Formula & Space group & System & Theory & Remark & Result & measured \\
\hline
ordered ZnS$_{0.5}$Se$_{0.5}$(11$\bar{2}$0) surface & R3m, no. 160 & film 7.8 angstroms in thickness & HSE06@PBE & - & electron affinity χ 3.31 eV & - \\
ordered Mg$_{0.5}$Zn$_{0.5}$O & R$\bar{3}$m, no. 166 & neutral vacant Mg site, pure-element reservoirs, 32-atom supercell & SevenNet-0 (machine-learned potential) & - & defect formation energy 7.00 eV & - \\
rutile stannic oxide(1 0 0) surface & P4$_2$/mnm, no. 136 & film 4.8 angstroms in thickness & HSE06@PBE & - & calculated band gap E$_g$ 3.22 eV & bulk SnO2 (tetragonal, P42/mnm): band gap = 3.6 eV \\
ordered CdSe$_{0.75}$S$_{0.25}$ & Pm$\bar{3}$m, no. 221 & neutral Se on the S site, pure-element reservoirs, 32-atom supercell & GGA-PBEsol & doubtful: it includes the strain energy of another functional's geometry & defect formation energy 0.04 eV & - \\
ordered Hf$_{0.5}$Ti$_{0.5}$Si(0 1 0) surface & P2$_1$/m, no. 11 & film 7.4 angstroms in thickness & GGA-PBE & - & mean nearest-neighbour distance 2.506 Å; distance between the top and bottom atomic planes of the slab 5.781 Å; smallest interatomic separation 2.384 Å & - \\
zinc-blende CuCl & F-43m & (110) surface, 9.4 Å film & GGA-PBEsol & - & electron affinity χ 4.12 eV & - \\
Ba3Hf2SnO9 & P-3m1 & - & GGA-PBEsol & - & a-axis lattice constant 5.868 Å; lattice constant c 7.186 Å & - \\
HgMgZn$_2$S$_2$Se$_2$ & Ima2, no. 46 & - & GGA-PBEsol & - & directionally averaged hole effective mass (harmonic mean) 0.269 m_e; mixing enthalpy with respect to Amm2 HgZn$_3$S$_2$Se$_2$ and Amm2 HgMg$_3$S$_2$Se$_2$ 7.789 meV per atom & - \\